Computed values

## Ni5TiSb (space group P4/mmm), on the lattice of TiPd5Sb
DFT-r2SCAN results
electronic density of states near the Fermi level (within about 0.2 eV): 0.610 states/eV per atom

## Ga3AlPSb3 (space group Cm), -2% biaxial strain in the (010) plane
DFT-r2SCAN results
remark: without LO-TO splitting
highest phonon wavenumber at q = 0 (without LO–TO splitting): 412 1/cm

## Al3GaSc3Ge2 (space group P-62m)
DFT-PBEsol results
bulk elastic modulus: 93 GPa

## V3ScO4Br4 (space group Fmm2)
r2SCAN+D3(BJ)-ATM results
volume per atom: 18.6 Å3/atom

## CdPbF6 (space group R-3), -1.5% biaxial strain in the (0001) plane
PET-MAD-S 1.6 (machine-learned potential) results
remark: without LO-TO splitting
highest phonon wavenumber at q = 0 (without LO–TO splitting): 544 1/cm

## NbTaBi2O8 (space group C2)
HSE06+BSE results
refractive index n at 589 nm with electron-hole interaction: 2.669

## GaPtZrLi (space group F-43m), +1.5% biaxial strain in the (001) plane
DFT-r2SCAN results
volume per atom: 15.9 Å3/atom

## BiAgS2 (space group P-4m2), on the lattice of AgInS2
DFT-PBEsol results
softest optical mode frequency at q = 0 (negative if unstable): -67.68 1/cm

## InYOSe2 (space group P4/nmm)
DFT-HSE06 results
Debye temperature from elastic wave velocities: 274.0 K

## Cs2CaCd2Te4 (space group C2/m)
DFT-PBEsol results
static dielectric constant κ: 11.3

## SrMg2SbBi (space group P3m1)
GLLB-SC results
hole effective mass m_h* harmonically averaged over directions: 0.221 mₑ

## In4Co (space group I4/mmm)
DFT (LDA) results
E_f: 0.06 eV/atom

## Rb2SrCd2S4 (space group C2/m), +2% biaxial strain in the (001) plane
DD-RSH-CAM results
calculated smallest direct gap: 3.527 eV

## SmKSe2 (space group R-3m)
optB86b-vdW+U results
net magnetic moment μ: 1.27 μB/atom

## Pd2ZrIn (space group P4/mmm)
SevenNet-l3i5 (machine-learned potential) results
volume per atom: 19.0 Å3/atom

## In2TlCsI4 (space group P2/m), -1% uniaxial strain along [010]
DFT-PBEsol results
average high-frequency dielectric constant: 5.629
orientationally averaged refractive index in the long-wavelength limit: 2.373